According to DFT (r2SCAN), a (112) slab of CaFe2SiC in Cmcm, orthorhombic has an Ead of H using r²SCAN of -0.942 eV, a r2SCAN-calculated adsorption energy E_ads for CO of -2.18 eV and a r2SCAN adsorption energy of H relative to that of CO of 1.24 eV. At the DFT (r2SCAN) level, a (10-14) slab of ordered Ta0.5Nb0.5C in R-3m, rhombohedral (slab: large) shows an Ead of H using r²SCAN of 0.03 eV, a r2SCAN-calculated adsorption energy E_ads for OH of -0.961 eV and a r2SCAN adsorption energy of H relative to that of OH of 1.00 eV. At the DFT (r2SCAN) level, the (100) surface of Ti3AlN in Pm-3m shows an Ead of H using r²SCAN of -0.803 eV. According to DFT (r2SCAN), NiPtGe2 in P2_1/m, monoclinic has an Ead of H using r²SCAN of -0.343 eV. At the DFT (r2SCAN) level, a (103) slab of La2Au5Ge3 in P4mm, tetragonal (slab: large) shows an Ead of H using r²SCAN of -0.26 eV, a r2SCAN-calculated adsorption energy E_ads for OOH of 2.036 eV and a r2SCAN adsorption energy of H relative to that of OOH of -2.30 eV. According to DFT (r2SCAN), a (100) slab of BaPd3Sn in Imma, orthorhombic has an Ead of H using r²SCAN of -0.99 eV. At the DFT (r2SCAN) level, a (001) slab of Zn2Ni9O13 in C2/m, monoclinic shows an Ead of H using r²SCAN of -1.95 eV, an Ead of S using r²SCAN of -0.11 eV and a r2SCAN adsorption energy of H relative to that of S of -1.84 eV. At the DFT (r2SCAN) level, a (114) slab of D023 MnPd3 in I4/mmm, tetragonal shows an Ead of H using r²SCAN of -0.55 eV, an Ead of S using r²SCAN of -1.39 eV and a r2SCAN adsorption energy of H relative to that of S of 0.84 eV. At the DFT (r2SCAN) level, a (0001) slab of K3Pt7B2 in R-3m, rhombohedral shows an Ead of H using r²SCAN of -0.83 eV, a r2SCAN-calculated adsorption energy E_ads for OOH of 2.559 eV and a r2SCAN adsorption energy of H relative to that of OOH of -3.38 eV. According to DFT (r2SCAN), a (10-1) slab of Nb10C7 in C2/m, monoclinic (slab: large) has an Ead of H using r²SCAN of -1.03 eV, an Ead of Cl using r²SCAN of -2.70 eV and a r2SCAN adsorption energy of H relative to that of Cl of 1.67 eV. According to DFT (r2SCAN), a (001) slab of BaCu3O4 in Cmmm, orthorhombic has an Ead of H using r²SCAN of -0.44 eV, an Ead of S using r²SCAN of 0.67 eV and a r2SCAN adsorption energy of H relative to that of S of -1.11 eV. According to DFT (r2SCAN), ZrTa5C6 in C2/m, monoclinic has an Ead of H using r²SCAN of 0.03 eV, an Ead of Cl using r²SCAN of -1.70 eV and a r2SCAN adsorption energy of H relative to that of Cl of 1.73 eV.